Computed values

PBEsol run on Pb4Hf3TiO12 (space group Pm), Sb(Pb) defect (site 3 of 3), site fraction 1/8 finished: ΔE_sub = 1.8 eV
r2SCAN+rVV10 run on CoTeBr (space group Pmmn) finished: maximum site-projected spin moment = 0.316 μB
vdW-DF-cx run on Sb4S3Te3 (space group P2/m) (remark: doubtful: it includes the strain energy of another functional's geometry) finished: formation energy per atom = -0.2 eV/atom
HISS run on Mg3Y2Co2(1 0 0) slab (space group Cmmm), thickness t = 5.6 Å (remark: doubtful: it includes the strain energy of another functional's geometry) finished: specific surface energy = 1.2 J/m2
LDA run on ordered In0.5Ga0.5Se (space group Pmm2), Pb(Ga) defect (site 2 of 2), site fraction 1/8 (remark: doubtful: it includes the strain energy of another functional's geometry) finished: ΔE_sub = 1.3 eV
HSE06 run on yttrium orthoaluminate (space group Pnma), Pb(Y) defect, site fraction 1/8 finished: computed largest gap near E_F = 4.470 eV, computed energy gap between occupied and unoccupied states = 1.058 eV, total spin magnetic moment of the cell = 1 μB, maximum site-projected spin moment = 0.220 μB
N12 run on Cr3Mn3O8 (space group C2/m) (remark: not the ground state; doubtful: the moment doesn't fit the electron count, so bands are partly filled on this k-mesh) finished: maximum site-projected spin moment = 4.308 μB
LDA run on YSc4AlN6 (space group Cm), neutral N vacancy (next to 2 Al and 4 Sc), 24-atom cell, from the pure elements (remark: doubtful: it includes the strain energy of another functional's geometry) finished: E_form = 3.8 eV
SOGGA run on Fr2KYBr6 (space group Fm-3m), Y(K)[0] defect, 40 atoms per supercell, pure elements as reference finished: E_form = 2.6 eV
r²SCAN run on MgZr3Ni8 (space group Cm), v(Ni)[0] defect (site 4 of 4), supercell of 36 atoms (remark: doubtful: the result may have an error that comes from the set-up or the analysis) finished: average outward displacement of the defect's nearest neighbors = -0.040 angstrom
LDA run on ZrPt2Se5Te (space group Cm), freestanding sheet, 3-layer (remark: doubtful) finished: EA = 4.7 eV
HSE06 run on BaAsF(0 0 1) slab (space group Cmcm), thickness t = 10.8 Å (remark: doubtful: this k-mesh is coarse for a metal) finished: WF = 2.8 eV